Computed values

rSCAN predicts that Sr2HfNbO6 in P4/mmm, #123 has a density of electronic states g(E) within roughly 0.2 eV on either side of the Fermi level of 0.254 states/eV per atom.

PBEsol gives HfVN2 in P4/mmm a density of electronic states g(E) within roughly 0.2 eV on either side of the Fermi level of 0.722 states/eV per atom and a mean Fermi velocity ⟨v_F⟩ of 4.298 10⁵ m/s.

r2SCAN gives NaZn4Sb2 in R-3m (remark: doubtful) a density of electronic states g(E) within roughly 0.2 eV on either side of the Fermi level of 0.270 states/eV per atom.

PBE predicts that HfTaTi2Si4 in Pmm2 has a density of electronic states g(E) within roughly 0.2 eV on either side of the Fermi level of 0.574 states/eV per atom.

PBEsol gives CuO in P4_2/mnm, #136 a density of electronic states g(E) within roughly 0.2 eV on either side of the Fermi level of 1.013 states/eV per atom.

PBEsol gives ScTaSbP in P-6m2, #187 (-1.2% uniaxial strain along [1-100]) a density of electronic states g(E) within roughly 0.2 eV on either side of the Fermi level of 0.388 states/eV per atom, a ΔE vs. the undeformed cell of 0.890 meV atom⁻¹ and a uniaxial stress (tension positive) of -1.255 GPa.

r2SCAN+rVV10 gives LiScAuSn in F-43m a density of electronic states g(E) within roughly 0.2 eV on either side of the Fermi level of 0.504 states/eV per atom and a mean Fermi velocity ⟨v_F⟩ of 4.425 10⁵ m/s.

PBEsol gives Si4Ge3C in Pm a density of electronic states g(E) within roughly 0.2 eV on either side of the Fermi level of 0.149 states/eV per atom.

WC gives Ta2Nb4C3 in C2/m, #12 (C2/m order with 39% unlike pairs) a density of electronic states g(E) within roughly 0.2 eV on either side of the Fermi level of 0.328 states/eV per atom.

PBEsol predicts that A15 V3Si in Pm-3n (remark: doubtful) has a density of electronic states g(E) within roughly 0.2 eV on either side of the Fermi level of 1.506 states/eV per atom.

PBE predicts that Ti2MoIrSi4 in Pm, #6 (-4.5% biaxial strain in the (001) plane, other dimensions held) (remark: doubtful: the average over energy may be far from the value at the Fermi level itself, and can even change the other way) has a density of electronic states g(E) within roughly 0.2 eV on either side of the Fermi level of 0.456 states/eV per atom.

PBEsol gives Ba2FeNbO6 in P4/mmm (-3% biaxial strain in the (001) plane) (remark: not the ground state) a density of electronic states g(E) within roughly 0.2 eV on either side of the Fermi level of 0.214 states/eV per atom, a spin polarization near E_F of -48.20 %, a maximum site-projected spin moment of 3.126 Bohr magnetons, a ΔE vs. the undeformed cell of 24.70 meV atom⁻¹ and an average in-plane stress (tensile positive) of -10.60 GPa.

PBE gives Fe4Pt3Pd in Cmmm (+0.5% biaxial strain in the (010) plane) a density of electronic states g(E) within roughly 0.2 eV on either side of the Fermi level of 0.669 states/eV per atom, a spin polarization near E_F of -46.21 %, a maximum site-projected spin moment of 2.954 Bohr magnetons, a ΔE vs. the undeformed cell of 0.758 meV atom⁻¹ and an average in-plane stress (tensile positive) of 1.980 GPa.

PBE gives Li4Au2SnPb in R3m a density of electronic states g(E) within roughly 0.2 eV on either side of the Fermi level of 0.257 states/eV per atom.

vdW-DF-cx predicts that Cu2SnHfO4 in Cm, #8 has a density of electronic states g(E) within roughly 0.2 eV on either side of the Fermi level of 0.179 states/eV per atom.

rVV10 predicts that SnSiTe in P4/nmm, #129 (+1.6% biaxial strain in the (001) plane) has a density of electronic states g(E) within roughly 0.2 eV on either side of the Fermi level of 0.491 states/eV per atom and an average in-plane stress (tensile positive) of 1.403 GPa.

r2SCAN predicts that SrGa2 in P6/mmm, #191 (on the lattice of CaGa2) (remark: doubtful: it relaxed to a cell whose proportions differ from the given one's by over 8%) has a density of electronic states g(E) within roughly 0.2 eV on either side of the Fermi level of 0.492 states/eV per atom and a mean Fermi velocity ⟨v_F⟩ of 4.798 10⁵ m/s.

LDA predicts that rock-salt NbC in Fm-3m has a density of electronic states g(E) within roughly 0.2 eV on either side of the Fermi level of 0.357 states/eV per atom and a mean Fermi velocity ⟨v_F⟩ of 8.242 10⁵ m/s.

r2SCAN gives InCu3O2 in R-3m, #166 a density of electronic states g(E) within roughly 0.2 eV on either side of the Fermi level of 0.076 states/eV per atom.

optB88-vdW predicts that TaWS4 in P-6m2 (+1% biaxial strain in the (0001) plane) has a density of electronic states g(E) within roughly 0.2 eV on either side of the Fermi level of 0.409 states/eV per atom, a ΔE vs. the undeformed cell of 3.140 meV atom⁻¹ and an average in-plane stress (tensile positive) of 2.630 GPa.

r2SCAN+rVV10 predicts that MoReS4 in P-6m2, #187 has a density of electronic states g(E) within roughly 0.2 eV on either side of the Fermi level of 0.396 states/eV per atom, a spin polarization near E_F of 65.13 % and a maximum site-projected spin moment of 0.764 Bohr magnetons.

r2SCAN predicts that NiAl5 in C2/m, #12 (+3% biaxial strain in the (001) plane) has a density of electronic states g(E) within roughly 0.2 eV on either side of the Fermi level of 0.382 states/eV per atom and an average in-plane stress (tensile positive) of 4.718 GPa.

PBE predicts that Ti3HfSi4 in Pmmm, #47 (on the lattice of Ti3VSi4) has a density of electronic states g(E) within roughly 0.2 eV on either side of the Fermi level of 0.553 states/eV per atom.

BLYP gives HfZrN2 in C2/m, #12 (+3% uniaxial strain along [001], other dimensions held) a density of electronic states g(E) within roughly 0.2 eV on either side of the Fermi level of 0.259 states/eV per atom.